We ran optB88-vdW on a neutral vacant titanium site (VTi) (site 3 of 3) in TaTi5C4Si2 (space group P-3m1, No. 164) (48-atom supercell, elemental reference states) (remark: doubtful: it includes the strain energy of another functional's geometry) and found that its formation energy is 7.52 eV. We ran optB88-vdW on a neutral zinc self-interstitial (Zn_i) in Cd2Zn4S3Se3 (space group P3m1, No. 156) (48-atom supercell, elemental reference states) (remark: doubtful: it includes the strain energy of another functional's geometry) and found that its formation energy is 2.22 eV. When a neutral vacant arsenic site (VAs) in CaGa2As2O7 (space group R32, No. 155) (36-atom supercell, elemental reference states) is calculated with HSE06 (remark: doubtful), the formation energy is 8.32 eV. We ran PBEsol on neutral antisite tungsten on the niobium sublattice (WNb) in TaNbW2C3 (space group R3m, No. 160) (28-atom supercell, elemental reference states) and found that its formation energy is 0.88 eV. We ran r²SCAN on a neutral vacant selenium site (VSe) (next to 1 Cd and 3 Mg) in MgCd2Zn2Se5 (space group R3m, No. 160) (40-atom supercell, elemental reference states) and found that its formation energy is 3.79 eV. We ran r²SCAN on neutral antisite vanadium on the niobium sublattice in Ta6NbVC4 (space group P3m1, No. 156) (48-atom supercell, elemental reference states) and found that its formation energy is 0.28 eV. When a neutral vacant zirconium site (VZr) (14-fold site) in Zr3InC (space group C2/m, No. 12) (30-atom supercell, elemental reference states) is calculated with WC (remark: doubtful: it includes the strain energy of another functional's geometry), the formation energy is 2.82 eV. When a neutral vacant aluminum site (VAl) in Fe4AlSi3 (space group P4/mmm, No. 123) (32-atom supercell, elemental reference states) is calculated with HSE06 (remark: doubtful: it includes the strain energy of another functional's geometry), the formation energy is 4.04 eV.